Relaxed structures from a DFT study of Hf on Si's site near the interface of HfO2 on Si(001)

They can include metastable forms and reference structures, such as a clean host or a free molecule. Learned potentials proposed many of the starting structures, and made any amorphous part.

A periodic cell (H4Hf40O90Si103), relaxed in HSE06:
237
Lattice="10.8885 0 0 0 10.8885 0 -0.3885 -0.5417 31.6355" pbc="T T T"
O 1.314 9.325 0.181
O 1.149 4.105 0.303
Si 7.603 8.348 0.384
Si 0.141 10.449 0.403
Si 5.34 10.687 0.429
Si 2.374 3.045 0.546
Si 5.806 4.943 0.732
Si 10.829 5.152 0.651
Si 2.359 8.191 0.72
Si 7.417 3.152 0.766
Si 1.209 1.285 1.688
Si 9.301 9.419 1.68
Si 6.505 1.304 1.852
Si 9.275 3.996 1.944
Si 3.943 4.078 1.925
Si 6.657 6.769 1.907
Si 3.902 9.482 1.89
Si 1.077 6.715 1.972
Si 7.981 10.8 3.077
Si 2.522 -0.01 3.188
Si 10.692 2.56 3.155
Si 2.525 5.408 3.246
Si 5.238 8.091 3.24
Si 10.582 8.115 3.229
Si 5.182 2.629 3.278
Si 8.016 5.444 3.3
Si 9.324 1.206 4.5
Si 1.167 3.977 4.531
Si 1.124 9.492 4.529
Si 6.627 9.492 4.524
Si 3.846 1.295 4.634
Si 6.596 4.033 4.561
Si 3.824 6.775 4.592
Si 9.328 6.76 4.694
Si 7.951 2.565 5.817
Si 5.26 -0.063 5.927
Si 10.668 -0.084 5.942
Si 10.723 5.332 5.948
Si 5.161 5.369 5.881
Si 2.466 8.139 5.937
Si 2.502 2.67 5.968
Si 7.908 8.14 5.973
Si 9.408 3.747 7.172
Si 6.335 6.856 7.223
Si 1.162 1.285 7.298
Si 6.608 1.313 7.296
Si 3.882 4.029 7.325
Si 1.153 6.743 7.343
Si 3.848 9.514 7.276
Si 9.318 9.46 7.353
Hf 8.497 5.903 8.128
Si 2.575 0.015 8.638
Si 7.984 -0.018 8.682
Si 10.766 2.642 8.684
Si 5.368 2.783 8.674
Si 2.559 5.421 8.695
Si 10.713 8.136 8.746
Si 5.171 8.212 8.681
Si 6.89 4.325 9.759
Si 3.948 1.387 9.989
Si 9.357 1.358 10.032
Si 1.194 4.056 10.048
Si 1.241 9.537 10.01
Si 6.602 9.513 10.029
Si 3.931 6.783 10.058
Si 9.447 6.833 10.301
Si 8.024 2.859 11.258
Si 5.405 5.412 11.29
Si -0.121 0.018 11.351
Si 5.25 0.013 11.379
Si 2.584 2.704 11.391
Si 2.578 8.171 11.384
Si 7.937 8.175 11.442
Si -0.069 5.412 11.506
Si 6.621 1.51 12.577
Si 9.366 9.562 12.634
Si 4.005 4.084 12.676
Si 1.221 1.354 12.786
Si 9.38 4.067 12.795
Si 6.624 6.75 12.807
Si 1.307 6.801 12.787
Si 3.904 9.524 12.784
Si 8.008 0.141 13.809
Si 10.701 8.172 13.965
Si 5.296 2.732 14.102
Si 2.732 5.444 14.098
Si 5.238 8.12 14.138
Si 2.559 -0.003 14.187
Si -0.097 2.753 14.166
Si 8.014 5.396 14.193
Si 6.704 9.647 15.125
Si 9.267 1.372 15.32
Si 9.479 6.791 15.408
Si 1.136 9.444 15.424
Si 3.988 1.341 15.539
Si 1.356 4.126 15.489
Si 6.608 4.051 15.588
Si 3.961 6.76 15.649
Si 8.122 8.381 16.411
Si 10.338 -0.266 16.55
Si 2.001 7.637 16.641
Si 5.567 0.018 16.733
Si 0.357 5.884 16.696
Si 7.69 2.333 16.782
Si 2.937 2.991 16.877
Si 5.17 5.228 17.097
O 9.189 9.511 17.188
O 6.65 1.141 17.305
O 6.975 7.71 17.303
O 4.052 4.047 17.556
O 10.604 0.434 18.016
H 8.358 2.883 17.985
H 2.183 8.061 18.047
O 5.01 9.935 17.95
O -0.004 5.419 18.199
O 2.369 2.34 18.265
O 5.771 5.774 18.521
Hf 5.995 8.017 19.029
Hf 9.243 10.242 19.299
Hf 1.015 1.411 19.444
O 7.741 8.983 19.406
O 1.692 10.314 19.53
O 3.928 7.909 19.568
Hf 3.696 10.017 19.697
O 10.589 2.847 19.777
O 8.599 6.157 19.85
O 8.095 0.899 19.886
O 4.338 1.08 19.946
Hf 10.132 4.865 19.948
O 5.983 3.023 20.046
Hf 3.951 3.186 20.208
O 10.128 8.762 20.301
Hf 6.847 4.968 20.447
O 2.496 4.578 20.485
O 8.522 3.785 20.642
O 5.508 9.745 20.61
O 6.538 7.134 20.735
O 10.505 0.392 20.765
Hf 6.256 0.916 20.774
O 4.828 5.073 21.047
O 2.1 1.993 21.054
Hf 3.351 6.632 21.131
Hf 8.399 7.858 21.168
Hf 9.225 2.021 21.368
O 0.353 5.286 21.534
Hf 0.869 9.591 21.465
O 1.531 7.657 21.573
O 2.958 10.086 21.621
O 7.638 9.893 21.889
O 7.332 1.941 22.189
O 4.048 2.899 22.237
Hf 1.672 3.823 22.277
O 4.435 7.684 22.317
O 9.15 6.363 22.42
O 6.911 4.947 22.495
O 5.254 0.484 22.64
O -0.211 2.831 22.551
Hf 3.206 0.878 22.731
Hf 5.717 9.121 22.747
O 10.198 8.746 22.846
O 3.048 5.455 22.927
Hf 0.17 6.776 22.993
Hf 5.024 4.543 23.217
O 7.429 7.969 23.244
O 1.091 -0.235 23.252
O 9.248 0.769 23.397
O 2.049 2.267 23.668
Hf 8.632 9.763 23.714
Hf 7.851 6.015 24.017
Hf 0.223 1.489 24.078
Hf 6.781 1.494 24.094
O 0.877 5.054 24.056
O 1.642 7.737 24.343
O 5.967 3.244 24.402
O 6.685 10.361 24.418
O 3.316 -0.249 24.482
O 5.749 5.994 24.513
O 9.945 6.654 24.837
O 4.987 8.591 24.751
Hf 2.621 6.003 24.945
O 3.674 4.258 25.079
O 8.557 4.421 25.223
Hf 1.669 9.589 25.254
O 0.261 2.863 25.538
O 5.137 1.332 25.6
O 8.863 9.611 25.706
O 0.74 0.41 25.783
O 7.988 1.511 25.768
Hf 10.527 4.806 25.766
O 7.666 7.045 25.842
Hf 4.793 10.27 25.887
Hf 5.69 7.254 26.095
Hf 4.392 3.003 26.384
O 1.425 5.666 26.547
O 3.671 6.834 26.486
Hf 9.426 7.772 26.565
O 0.353 8.727 26.721
O 3.062 9.496 26.773
Hf 7.816 3.28 26.858
O 5.951 4.163 26.91
O 6.232 9.184 27.05
Hf 8.029 -0.146 27.317
O 2.531 2.69 27.339
Hf 0.498 1.823 27.352
O 9.795 3.384 27.357
O 9.913 5.99 27.509
O 4.517 0.301 27.943
O 9.84 0.492 27.861
O 7.125 1.684 28.036
Hf 2.359 6.657 28.12
O 6.122 6.714 28.109
O 8.921 8.898 28.21
O 1.448 0.213 28.547
O 7.838 4.313 28.738
O 3.695 5.269 28.675
Hf -0.056 9.718 28.686
O 4.748 2.93 28.786
Hf 3.13 9.924 28.793
Hf 5.868 4.869 28.891
Hf 10.115 4.62 29.015
O 1.651 8.453 28.985
O 0.553 2.973 29.079
O 6.945 -0.47 29.189
Hf 2.527 3.605 29.157
O 1.226 5.355 29.186
O 4.37 8.421 29.232
Hf 6.348 8.461 29.17
Hf 5.656 1.144 29.276
O 7.443 7.328 30.495
O 10.219 10.222 30.521
O 4.432 -0.052 30.647
O 2.751 2.421 30.755
O 5.365 4.827 30.811
H 7.257 2.28 30.925
O 9.758 5.078 30.91
H 2.626 6.96 31.21
O 6.067 8.996 31.6

A periodic cell (H4Hf40O90Si103, charge -1, net moment 1 μB), relaxed in HSE06:
237
Lattice="10.8885 0 0 0 10.8885 0 -0.3885 -0.5417 31.6355" pbc="T T T"
O 1.317 9.383 0.175
O 1.166 4.16 0.289
Si 7.607 8.392 0.397
Si 0.143 10.508 0.411
Si 5.328 10.713 0.438
Si 2.381 3.092 0.565
Si 5.813 4.987 0.738
Si 10.849 5.205 0.664
Si 2.361 8.246 0.722
Si 7.418 3.195 0.761
Si 1.203 1.339 1.71
Si 9.3 9.496 1.683
Si 6.5 1.348 1.845
Si 9.284 4.04 1.938
Si 3.953 4.13 1.935
Si 6.663 6.813 1.916
Si 3.899 9.521 1.91
Si 1.108 6.766 1.984
Si 7.99 -0.002 3.092
Si 2.522 0.04 3.205
Si 10.69 2.626 3.179
Si 10.595 8.181 3.204
Si 5.18 2.668 3.286
Si 2.561 5.457 3.272
Si 8.027 5.486 3.304
Si 5.253 8.143 3.256
Si 1.117 9.55 4.544
Si 6.644 9.555 4.522
Si 9.3 1.333 4.57
Si 1.152 4.053 4.566
Si 6.56 4.109 4.569
Si 3.868 6.822 4.632
Si 3.841 1.344 4.659
Si 9.315 6.868 4.657
Si 5.267 -0.03 5.92
Si 7.874 2.703 5.916
Si 10.726 5.524 5.933
Si 2.49 8.187 5.926
Si 10.666 -0.005 5.958
Si 2.493 2.721 5.99
Si 5.243 5.468 5.965
Si 7.915 8.195 5.956
Si 10.13 3.263 6.503
Si 1.152 1.336 7.341
Si 6.594 1.316 7.331
Si 3.919 4.05 7.325
Si 6.715 6.711 7.332
Si 3.931 9.47 7.277
Si 9.346 9.48 7.322
Si 1.202 6.808 7.351
Hf 8.596 4.894 7.986
Si 2.577 -0.054 8.627
Si 5.298 8.082 8.62
Si 7.99 -0.042 8.675
Si 5.281 2.694 8.712
Si 2.566 5.413 8.687
Si 10.691 8.116 8.715
Si 10.701 2.707 8.76
Si 6.782 4.137 9.85
Si 9.322 6.62 9.947
Si 3.894 1.299 10.012
Si 3.957 6.765 10.033
Si 1.224 9.491 9.99
Si 6.607 9.457 10.011
Si 9.336 1.322 10.055
Si 1.207 4.062 10.077
Si -0.12 -0.031 11.341
Si 7.987 2.753 11.329
Si 5.368 5.36 11.307
Si 7.971 8.02 11.298
Si 5.242 -0.057 11.374
Si 2.564 2.655 11.397
Si 10.739 5.432 11.413
Si 2.574 8.134 11.36
Si 9.363 9.435 12.547
Si 6.598 1.403 12.622
Si 3.989 4.015 12.687
Si 1.274 6.751 12.736
Si 1.203 1.309 12.787
Si 9.379 4.041 12.767
Si 6.64 6.703 12.768
Si 3.895 9.467 12.78
Si 8.007 0 13.774
Si 10.705 8.127 13.945
Si 5.288 2.672 14.12
Si 2.688 5.383 14.07
Si 5.239 8.055 14.114
Si 2.553 -0.047 14.181
Si -0.117 2.712 14.151
Si 8.01 5.351 14.178
Si 6.695 9.568 15.132
Si 9.255 1.284 15.266
Si 9.481 6.747 15.392
Si 1.129 9.401 15.415
Si 1.335 4.075 15.49
Si 3.974 1.289 15.551
Si 6.612 4.005 15.585
Si 3.947 6.694 15.614
Si 8.132 8.328 16.417
Si 10.338 10.582 16.546
Si 2.001 7.59 16.622
Si 5.566 -0.033 16.727
Si 7.698 2.264 16.741
Si 0.351 5.845 16.69
Si 2.929 2.951 16.876
Si 5.162 5.184 17.09
O 9.19 9.473 17.196
O 6.653 1.086 17.296
O 7.005 7.65 17.332
O 4.048 4.002 17.563
H 8.407 2.793 17.931
O 10.595 0.412 18.011
H 2.196 8.013 18.028
O 5.019 9.891 17.962
O -0.014 5.404 18.204
O 2.357 2.32 18.274
O 5.748 5.745 18.519
Hf 5.986 7.998 19.016
Hf 9.23 10.23 19.296
Hf 1.001 1.396 19.442
O 7.721 8.98 19.414
O 1.686 10.302 19.538
O 3.919 7.9 19.576
Hf 3.693 10.007 19.704
O 10.581 2.837 19.781
O 8.088 0.891 19.892
O 4.334 1.071 19.942
O 8.593 6.15 19.862
Hf 10.126 4.857 19.95
O 5.972 3.014 20.057
Hf 3.939 3.178 20.201
O 10.111 8.756 20.311
Hf 6.835 4.96 20.446
O 2.488 4.575 20.487
O 8.512 3.776 20.638
O 5.494 9.743 20.629
O 6.525 7.122 20.727
O 10.494 0.383 20.767
Hf 6.25 0.909 20.782
O 2.09 1.986 21.053
O 4.819 5.069 21.052
Hf 3.347 6.63 21.137
Hf 8.38 7.852 21.169
Hf 9.219 2.014 21.369
O 0.345 5.285 21.539
Hf 0.862 9.59 21.472
O 1.524 7.656 21.577
O 2.952 10.082 21.629
O 7.625 9.898 21.897
O 7.329 1.938 22.195
O 4.031 2.904 22.237
Hf 1.668 3.822 22.279
O 4.432 7.679 22.327
O 9.145 6.37 22.43
O 6.905 4.951 22.497
O 5.244 0.492 22.648
O -0.217 2.831 22.552
Hf 3.195 0.881 22.735
Hf 5.704 9.129 22.759
O 3.04 5.455 22.933
O 10.2 8.752 22.86
Hf 0.167 6.778 22.999
Hf 5.017 4.548 23.219
O 7.418 7.97 23.243
O 1.09 -0.223 23.253
O 9.245 0.768 23.402
O 2.042 2.273 23.673
Hf 8.625 9.764 23.717
Hf 7.846 6.018 24.025
Hf 0.217 1.495 24.085
Hf 6.778 1.498 24.103
O 0.873 5.061 24.064
O 1.644 7.745 24.346
O 5.955 3.246 24.397
O 6.679 10.367 24.422
O 3.316 -0.24 24.488
O 5.748 5.998 24.521
O 9.944 6.662 24.846
O 4.982 8.599 24.762
Hf 2.619 6.012 24.954
O 3.673 4.267 25.09
O 8.556 4.43 25.233
Hf 1.666 9.596 25.264
O 0.258 2.874 25.543
O 5.138 1.339 25.617
O 8.854 9.621 25.71
O 0.742 0.422 25.787
O 7.986 1.523 25.774
Hf 10.529 4.82 25.778
O 7.667 7.058 25.843
Hf 4.784 10.279 25.903
Hf 5.694 7.264 26.105
Hf 4.396 3.014 26.398
O 3.675 6.847 26.489
O 1.427 5.686 26.557
Hf 9.429 7.786 26.573
O 0.351 8.741 26.716
O 3.055 9.513 26.783
Hf 7.823 3.288 26.875
O 5.96 4.171 26.913
O 6.226 9.192 27.06
Hf 8.027 -0.138 27.327
O 2.534 2.703 27.349
Hf 0.501 1.839 27.359
O 9.802 3.404 27.365
O 9.912 6.007 27.518
O 9.838 0.512 27.86
O 4.517 0.309 27.957
O 7.126 1.691 28.046
Hf 2.378 6.682 28.135
O 6.129 6.727 28.12
O 8.929 8.918 28.215
O 1.449 0.233 28.548
O 7.844 4.323 28.748
O 3.705 5.277 28.671
Hf -0.059 9.741 28.702
O 4.755 2.939 28.79
Hf 3.126 9.944 28.817
Hf 5.873 4.881 28.901
Hf 10.127 4.643 29.032
O 1.638 8.476 28.988
O 0.557 2.991 29.085
O 6.94 -0.463 29.195
Hf 2.529 3.622 29.17
O 1.238 5.377 29.189
O 4.335 8.4 29.209
Hf 6.323 8.473 29.194
Hf 5.658 1.156 29.293
O 7.449 7.367 30.503
O 10.225 10.277 30.521
O 4.41 -0.058 30.632
O 2.757 2.444 30.767
O 5.367 4.866 30.81
H 7.242 2.318 30.912
O 9.779 5.13 30.914
H 2.631 7.03 31.203
O 6.045 9.015 31.581

A periodic cell (H4Hf40O90Si103, charge -2), relaxed in HSE06:
237
Lattice="10.8885 0 0 0 10.8885 0 -0.3885 -0.5417 31.6355" pbc="T T T"
O 1.294 9.369 0.166
O 1.153 4.153 0.264
Si 7.595 8.388 0.397
Si 0.135 10.509 0.414
Si 5.306 10.698 0.437
Si 2.373 3.095 0.561
Si 5.796 4.989 0.745
Si 10.842 5.2 0.666
Si 2.342 8.24 0.727
Si 7.398 3.194 0.759
Si 1.204 1.335 1.705
Si 9.282 9.513 1.679
Si 6.482 1.341 1.837
Si 9.275 4.031 1.935
Si 3.928 4.137 1.937
Si 6.657 6.811 1.921
Si 3.883 9.512 1.916
Si 1.094 6.76 1.994
Si 7.977 0.009 3.105
Si 2.514 0.037 3.213
Si 10.691 2.613 3.172
Si 10.573 8.185 3.195
Si 5.16 2.669 3.273
Si 2.541 5.455 3.295
Si 8.02 5.479 3.309
Si 5.246 8.14 3.264
Si 1.109 9.537 4.544
Si 6.641 9.548 4.534
Si 9.3 1.35 4.587
Si 1.128 4.037 4.583
Si 6.542 4.099 4.563
Si 3.867 6.814 4.647
Si 3.844 1.337 4.662
Si 9.31 6.871 4.655
Si 5.266 -0.035 5.93
Si 7.848 2.729 5.926
Si 10.696 5.54 5.943
Si 2.488 8.183 5.934
Si 10.664 -0.014 5.956
Si 2.495 2.711 5.991
Si 5.258 5.472 5.978
Si 7.899 8.172 5.967
Si 10.164 3.221 6.447
Si 1.131 1.346 7.342
Si 6.592 1.318 7.329
Si 3.922 4.046 7.325
Si 1.193 6.805 7.347
Si 3.93 9.465 7.285
Si 9.34 9.468 7.32
Si 6.771 6.65 7.369
Hf 8.687 4.775 7.918
Si 2.566 -0.051 8.628
Si 5.316 8.058 8.602
Si 7.991 -0.042 8.674
Si 5.292 2.701 8.723
Si 2.56 5.407 8.686
Si 10.674 8.096 8.723
Si 10.678 2.728 8.773
Si 6.819 4.16 9.815
Si 9.277 6.572 9.897
Si 3.893 1.302 10.007
Si 3.961 6.761 10.027
Si 6.605 9.449 10.005
Si 1.214 9.482 9.984
Si 9.343 1.318 10.06
Si 1.205 4.052 10.083
Si -0.123 -0.042 11.343
Si 7.978 2.755 11.315
Si 5.379 5.348 11.289
Si 7.979 8.004 11.277
Si 5.24 -0.059 11.367
Si 2.571 2.656 11.399
Si 10.723 5.439 11.391
Si 2.572 8.129 11.353
Si 9.361 9.419 12.542
Si 6.602 1.399 12.617
Si 4.001 4.012 12.684
Si 1.27 6.741 12.725
Si 1.205 1.305 12.782
Si 9.38 4.037 12.754
Si 6.638 6.701 12.756
Si 3.895 9.462 12.774
Si 8.009 -0.01 13.766
Si 10.708 8.118 13.941
Si -0.115 2.709 14.143
Si 5.294 2.668 14.12
Si 2.692 5.378 14.064
Si 5.241 8.048 14.109
Si 2.555 -0.051 14.179
Si 8.011 5.349 14.168
Si 6.698 9.562 15.129
Si 9.257 1.278 15.257
Si 9.484 6.739 15.389
Si 1.132 9.396 15.413
Si 1.339 4.071 15.489
Si 3.977 1.285 15.553
Si 6.619 4.001 15.584
Si 3.949 6.689 15.612
Si 8.138 8.325 16.411
Si 10.342 10.58 16.54
Si 2.003 7.584 16.622
Si 5.573 -0.036 16.726
Si 7.705 2.258 16.735
Si 0.353 5.841 16.688
Si 2.936 2.952 16.878
Si 5.169 5.181 17.089
O 9.192 9.473 17.201
O 6.661 1.081 17.302
O 7.019 7.647 17.339
O 4.056 3.999 17.58
H 8.419 2.781 17.928
O 10.599 0.413 18.011
H 2.196 8 18.031
O 5.03 9.889 17.971
O -0.01 5.407 18.209
O 2.367 2.329 18.288
O 5.755 5.744 18.523
Hf 5.99 7.999 19.008
Hf 9.23 10.233 19.291
Hf 1.001 1.398 19.436
O 7.72 8.986 19.42
O 1.691 10.307 19.541
O 3.924 7.905 19.582
Hf 3.699 10.01 19.703
O 10.583 2.841 19.784
O 8.089 0.894 19.897
O 4.334 1.077 19.945
Hf 10.13 4.862 19.95
O 8.597 6.155 19.869
O 5.97 3.018 20.065
Hf 3.934 3.184 20.185
O 10.111 8.763 20.314
Hf 6.835 4.967 20.444
O 2.488 4.583 20.487
O 8.512 3.78 20.635
O 5.494 9.754 20.64
O 6.526 7.127 20.728
O 10.496 0.387 20.767
Hf 6.25 0.92 20.785
O 2.088 1.991 21.053
O 4.82 5.078 21.051
Hf 3.351 6.638 21.139
Hf 8.379 7.857 21.172
Hf 9.222 2.019 21.367
O 0.347 5.29 21.542
Hf 0.864 9.598 21.472
O 1.526 7.662 21.578
O 2.954 10.088 21.63
O 7.627 9.901 21.903
O 7.335 1.943 22.2
O 4.023 2.917 22.231
Hf 1.675 3.827 22.279
O 4.435 7.685 22.332
O 9.149 6.377 22.436
O 6.906 4.958 22.498
O -0.215 2.837 22.553
O 5.246 0.506 22.651
Hf 3.197 0.89 22.732
Hf 5.707 9.137 22.763
O 3.041 5.462 22.936
O 10.205 8.759 22.865
Hf 0.171 6.784 23.002
Hf 5.016 4.555 23.217
O 7.419 7.973 23.246
O 1.092 -0.213 23.251
O 9.249 0.772 23.408
O 2.046 2.28 23.675
Hf 8.628 9.769 23.72
Hf 7.848 6.021 24.029
Hf 0.219 1.504 24.087
Hf 6.781 1.503 24.109
O 0.876 5.068 24.069
O 1.65 7.752 24.345
O 5.946 3.247 24.391
O 6.681 10.373 24.42
O 3.32 -0.23 24.487
O 5.753 6.002 24.525
O 4.986 8.607 24.767
O 9.95 6.669 24.85
Hf 2.622 6.02 24.962
O 3.676 4.277 25.096
O 8.56 4.435 25.24
Hf 1.668 9.604 25.264
O 0.261 2.884 25.543
O 5.145 1.344 25.63
O 8.848 9.627 25.714
O 0.746 0.433 25.786
O 7.987 1.529 25.779
Hf 10.536 4.831 25.787
O 7.673 7.065 25.845
Hf 4.78 10.284 25.912
Hf 5.701 7.272 26.11
Hf 4.404 3.022 26.403
O 3.683 6.858 26.489
O 1.435 5.702 26.566
Hf 9.436 7.795 26.578
O 0.35 8.754 26.704
O 3.05 9.526 26.784
Hf 7.834 3.29 26.888
O 5.973 4.173 26.915
O 6.222 9.194 27.066
Hf 8.028 -0.14 27.338
O 2.542 2.708 27.349
Hf 0.507 1.848 27.361
O 9.813 3.416 27.37
O 9.917 6.018 27.524
O 9.839 0.524 27.858
O 4.522 0.305 27.966
O 7.13 1.688 28.056
O 6.136 6.729 28.123
Hf 2.41 6.702 28.151
O 8.939 8.929 28.217
O 1.452 0.244 28.545
O 3.721 5.274 28.661
Hf -0.058 9.752 28.71
O 4.764 2.937 28.788
O 7.852 4.323 28.753
Hf 3.123 9.955 28.831
Hf 5.884 4.881 28.911
Hf 10.148 4.657 29.04
O 1.627 8.489 28.987
O 0.568 3.001 29.082
O 6.934 -0.471 29.202
Hf 2.54 3.627 29.174
O 1.257 5.389 29.192
O 4.294 8.361 29.171
Hf 6.293 8.469 29.211
Hf 5.664 1.156 29.308
O 7.437 7.365 30.497
O 10.229 10.292 30.518
O 4.386 -0.09 30.612
O 2.761 2.445 30.763
O 5.36 4.87 30.81
H 7.203 2.322 30.899
O 9.781 5.142 30.912
H 2.613 7.03 31.203
O 6.013 8.995 31.555

A periodic cell (H4Hf40O90Si103, charge -2, net moment 2 μB), relaxed in HSE06:
237
Lattice="10.8885 0 0 0 10.8885 0 -0.3885 -0.5417 31.6355" pbc="T T T"
O 1.294 9.389 0.161
O 1.146 4.164 0.259
Si 7.588 8.398 0.395
Si 0.127 10.521 0.414
Si 5.299 10.707 0.433
Si 2.363 3.102 0.561
Si 5.789 4.997 0.739
Si 10.834 5.209 0.661
Si 2.336 8.253 0.721
Si 7.39 3.203 0.754
Si 1.189 1.348 1.713
Si 9.276 9.518 1.677
Si 6.475 1.349 1.831
Si 9.266 4.042 1.928
Si 3.924 4.142 1.932
Si 6.643 6.822 1.911
Si 3.876 9.523 1.913
Si 1.085 6.772 1.983
Si 7.971 0.018 3.095
Si 2.505 0.046 3.21
Si 10.674 2.632 3.18
Si 10.567 8.191 3.194
Si 5.154 2.674 3.27
Si 2.536 5.466 3.276
Si 8.007 5.493 3.291
Si 5.237 8.15 3.259
Si 6.533 4.116 4.547
Si 1.097 9.55 4.543
Si 6.64 9.555 4.524
Si 9.279 1.361 4.588
Si 1.127 4.061 4.577
Si 3.855 6.821 4.633
Si 9.298 6.873 4.646
Si 3.832 1.347 4.66
Si 5.265 -0.026 5.921
Si 7.855 2.764 5.934
Si 10.674 5.52 5.947
Si 2.474 8.184 5.927
Si 10.649 -0.003 5.959
Si 2.485 2.724 5.992
Si 5.243 5.481 5.966
Si 7.892 8.178 5.965
Si 10.159 3.213 6.49
Si 1.15 1.328 7.345
Si 6.6 1.327 7.326
Si 3.923 4.049 7.321
Si 1.183 6.793 7.347
Si 3.938 9.455 7.275
Si 9.337 9.467 7.319
Si 6.769 6.637 7.351
Hf 8.667 4.8 7.996
Si 2.582 -0.066 8.63
Si 5.327 8.047 8.593
Si 7.99 -0.042 8.67
Si 5.285 2.695 8.713
Si 2.562 5.407 8.682
Si 10.68 8.102 8.715
Si 10.697 2.71 8.765
Si 6.795 4.128 9.84
Si 9.313 6.599 9.925
Si 3.9 1.292 10.009
Si 3.967 6.756 10.022
Si 6.611 9.443 10
Si 1.225 9.476 9.986
Si 9.342 1.313 10.058
Si 1.212 4.052 10.082
Si -0.115 -0.044 11.342
Si 7.987 2.745 11.332
Si 5.377 5.344 11.297
Si 7.985 8.008 11.286
Si 5.248 -0.068 11.368
Si 2.576 2.649 11.4
Si 10.737 5.431 11.409
Si 2.582 8.122 11.355
Si 9.371 9.419 12.547
Si 6.609 1.386 12.624
Si 4.004 4.003 12.69
Si 1.285 6.734 12.733
Si 1.213 1.299 12.785
Si 9.389 4.028 12.766
Si 6.649 6.692 12.758
Si 3.904 9.454 12.776
Si 8.017 -0.017 13.775
Si -0.17 8.113 13.942
Si -0.106 2.702 14.149
Si 5.301 2.66 14.123
Si 2.702 5.371 14.072
Si 5.25 8.04 14.111
Si 2.564 -0.057 14.179
Si 8.019 5.341 14.174
Si 6.706 9.552 15.135
Si 9.265 1.273 15.263
Si 9.493 6.734 15.39
Si 1.14 9.39 15.414
Si 1.348 4.064 15.494
Si 3.984 1.277 15.556
Si 6.625 3.994 15.589
Si 3.958 6.682 15.617
Si 8.148 8.316 16.416
Si 10.35 10.574 16.543
Si 2.011 7.58 16.624
Si 5.579 -0.044 16.728
Si 7.711 2.252 16.741
Si 0.362 5.836 16.69
Si 2.944 2.945 16.881
Si 5.175 5.173 17.093
O 9.202 9.465 17.204
O 6.668 1.073 17.305
O 7.031 7.637 17.345
O 4.064 3.99 17.585
H 8.419 2.778 17.934
O 10.604 0.409 18.013
H 2.201 8.003 18.031
O 5.035 9.881 17.972
O -0.006 5.404 18.21
O 2.373 2.322 18.29
O 5.76 5.738 18.526
Hf 5.994 7.996 19.008
Hf 9.234 10.23 19.292
Hf 1.004 1.396 19.438
O 7.722 8.986 19.421
O 1.694 10.304 19.544
O 3.927 7.9 19.583
Hf 3.702 10.006 19.704
O 10.586 2.839 19.783
O 8.093 0.892 19.897
O 4.337 1.073 19.946
O 8.601 6.154 19.87
Hf 10.132 4.86 19.951
O 5.973 3.015 20.065
Hf 3.938 3.181 20.186
O 10.113 8.761 20.316
Hf 6.837 4.964 20.443
O 2.49 4.579 20.486
O 8.514 3.778 20.635
O 5.496 9.75 20.641
O 6.529 7.125 20.727
O 10.499 0.385 20.768
Hf 6.253 0.916 20.785
O 2.091 1.987 21.055
O 4.822 5.074 21.051
Hf 3.353 6.635 21.139
Hf 8.381 7.855 21.171
Hf 9.224 2.017 21.368
O 0.349 5.289 21.542
Hf 0.867 9.596 21.473
O 1.527 7.66 21.578
O 2.958 10.085 21.632
O 7.627 9.904 21.904
O 7.336 1.941 22.199
O 4.026 2.915 22.232
Hf 1.677 3.826 22.279
O 4.437 7.681 22.331
O 9.15 6.376 22.436
O 6.908 4.958 22.497
O -0.213 2.836 22.551
O 5.247 0.505 22.651
Hf 3.198 0.889 22.732
Hf 5.706 9.136 22.763
O 3.042 5.46 22.936
O 10.206 8.759 22.866
Hf 0.172 6.783 23.002
Hf 5.018 4.554 23.217
O 7.42 7.974 23.244
O 1.094 -0.214 23.251
O 9.251 0.772 23.406
O 2.047 2.28 23.675
Hf 8.628 9.769 23.719
Hf 7.848 6.022 24.029
Hf 0.22 1.504 24.086
Hf 6.78 1.503 24.107
O 0.876 5.067 24.068
O 1.65 7.751 24.344
O 5.953 3.249 24.39
O 6.681 10.372 24.421
O 3.319 -0.231 24.486
O 5.753 6.003 24.523
O 9.949 6.669 24.849
O 4.984 8.607 24.765
Hf 2.622 6.018 24.961
O 3.677 4.275 25.096
O 8.559 4.436 25.238
Hf 1.666 9.603 25.264
O 0.259 2.884 25.542
O 5.142 1.346 25.625
O 8.847 9.628 25.713
O 0.745 0.433 25.785
O 7.986 1.529 25.776
Hf 10.534 4.831 25.785
O 7.672 7.066 25.843
Hf 4.779 10.286 25.91
Hf 5.699 7.273 26.108
Hf 4.398 3.02 26.406
O 3.68 6.859 26.487
O 1.434 5.702 26.564
Hf 9.435 7.796 26.577
O 0.349 8.754 26.703
O 3.048 9.526 26.782
Hf 7.829 3.291 26.884
O 5.968 4.173 26.913
O 6.22 9.195 27.064
Hf 8.026 -0.138 27.335
O 2.537 2.708 27.349
Hf 0.503 1.848 27.36
O 9.809 3.416 27.367
O 9.915 6.018 27.522
O 9.835 0.524 27.857
O 4.518 0.308 27.962
O 7.126 1.69 28.052
Hf 2.406 6.703 28.149
O 6.132 6.731 28.121
O 8.937 8.931 28.216
O 1.447 0.246 28.545
O 7.848 4.325 28.749
O 3.716 5.274 28.657
Hf -0.063 9.755 28.713
O 4.759 2.938 28.786
Hf 3.119 9.958 28.828
Hf 5.879 4.883 28.907
Hf 10.142 4.658 29.037
O 1.622 8.492 28.986
O 0.562 3.003 29.08
O 6.931 -0.468 29.198
Hf 2.534 3.629 29.174
O 1.252 5.391 29.191
O 4.289 8.363 29.17
Hf 6.288 8.473 29.208
Hf 5.661 1.158 29.305
O 7.431 7.373 30.496
O 10.22 10.303 30.518
O 4.38 -0.084 30.607
O 2.75 2.447 30.763
O 5.351 4.873 30.803
H 7.194 2.327 30.895
O 9.772 5.148 30.905
H 2.608 7.043 31.198
O 6.007 9.005 31.55
